Calculated properties

Calculations on In4AuYb (Cmcm) with r²SCAN yield a ΔHf of -0.42 eV per atom.

With r²SCAN, we obtain for Fe2(NH3)2Se3 (R32) a magnetization M of 0.00 Bohr magnetons per atom.

With r²SCAN, we obtain for K3Ca(PO4)2 (C2/m) a crystallographic density Dx of 2.79 g/cm^3, an energy above the lowest-energy combination of other phases of 32 meV per atom and an atomization energy per atom of 4.99 eV per atom.

With r²SCAN, averaged at 300 K, we obtain for NaBiB2O6 (R-3) a mean hole effective mass mh* of 4.98 m0.

With GGA-PBE, we obtain for GaAg2Mg (Fm-3m) a magnetization M of 0.00 Bohr magnetons per atom.

With r²SCAN+rVV10, we obtain for cubic perovskite TlMnCl3 (Pm-3m) a magnetization M of 0.00 Bohr magnetons per atom.

With GGA-PBE, we obtain for Cu3Cs3As2 (R-3m) a volume per atom of 31.6 Å³ per atom.

Calculations on B2 VRu (Pm-3m) with GGA-PBE yield a crystallographic density Dx of 9.28 g/cm^3, an energy above the lowest-energy combination of other phases of -12 meV per atom, an atomization energy per atom of 6.30 eV per atom and a density of states at the Fermi energy of 1.42 per eV per atom.

With r²SCAN+U, we obtain for VIrF6 (R-3) a crystallographic density Dx of 6.06 g/cm^3 and an energy above the lowest-energy combination of other phases of 16 meV per atom.

Calculations on Nb2ClF7 (Cm) with r²SCAN+rVV10 yield a magnetization M of 0.00 Bohr magnetons per atom.

With GGA-PBE, we obtain for Ga2Pt5 (C2/m) a ΔHf of -0.45 eV per atom.

With RPBE against the same mixture, we obtain for PaB12 (Fm-3m) (compare: mixture) a RPBE formation energy with respect to the mixture of competing phases of -60 meV per atom.

Calculations on Bi2Pm4O9 (C2/m) with r²SCAN yield a ΔHf of -2.87 eV per atom.

Calculations on V2Cs5Sb2As2 (C2/m) with r²SCAN+rVV10 yield a volume per atom of 36.1 Å³ per atom.

Calculations on Pb2Cl3F (P42/mcm) with HSE yield a ΔHf of -1.44 eV per atom.

Calculations on GdNi2As2 (I4/mmm) with r²SCAN yield a maximum on-site magnetic moment of 7.07 Bohr magnetons, a magnetisation μ0M of 0.00 T, a magnitude of the spin polarization at the Fermi level of 0.0 % and an energy by which FM order is favored over the best competing order of -5 meV per magnetic atom.